Simulation summary

compound  space group  case  functional  remark  result
MgB2C2  Ibam  -  r2SCAN  -  density 2.55 g/cc; decomposition energy (negative if stable) 140 meV atom⁻¹; E_coh 5.95 eV per atom
Ba2Hf3O8  C2/m  -  DD-r²SCANH with spin-orbit coupling  -  DD-r2SCANH minimum direct gap minus fundamental gap 0.06 eV
Ba2MnRuO6  R-3m  -  HSE06  -  calculated lowest direct bandgap 1.67 eV; density 6.58 g/cc; decomposition energy (negative if stable) 9 meV atom⁻¹
Sc4GaS2  Cmcm  (131) face  r²SCAN+rVV10  -  E_surf 1.31 J m⁻²
Cs3Ca2Cl7  I4/mmm  (100) face  r²SCAN+rVV10  -  E_surf 0.28 J m⁻²
La2Cu2In  P4/mbm  -  r2SCAN  -  density 7.11 g/cc; decomposition energy (negative if stable) 7 meV atom⁻¹; E_coh 3.98 eV per atom; density of states at the Fermi energy 0.69 per eV per atom
Mg4Ti5SiO16  Cm  -  r²SCANh  -  formation energy per atom -3.17 eV per atom
Ti3O5  C2/m  neutral O vacancy, under oxygen-rich conditions  r²SCAN+U  -  energy of formation 5.92 eV
ordered Ga2GeSe0.125S0.875  I-4  -  r²SCANh  -  calculated band gap 1.65 eV
α-PbO2-type SnO2  Pbcn  Cl in an interstitial position  a hydrogen-like model (on r²SCAN's band mass)  a hydrogen-like estimate  donor CTL below the CB minimum 0.02 eV
PbCu2SiS4  P3221  -  r²SCAN+rVV10  -  net spin moment 0.00 Bohr magnetons per atom
Ti3Mo2Si3  Amm2  -  r²SCAN+rVV10  -  formation energy per atom -0.64 eV per atom
β-NiZn  Pm-3m  -  r2SCAN  the magnetic order is undecided  largest local moment 0.21 Bohr magnetons; saturation magnetization 0.10 T; absolute spin polarisation at the Fermi level 11 %; E(lowest non-FM order) − E(FM) 4 meV per magnetic atom
BaRu3Sn6  Cmcm  interstitial H  r2SCAN  -  binding energy of a single interstitial H atom -0.05 eV; ΔV on adding one H atom 5.2 Å^3; net cell magnetic moment change ΔM for one added H atom 0.00 Bohr magnetons
CuMnTe4  P21/c  -  r²SCAN+rVV10  -  net spin moment 0.69 Bohr magnetons per atom
ordered BeSn0.5Ge0.5P2  I-4  -  HSE06  -  calculated band gap 1.60 eV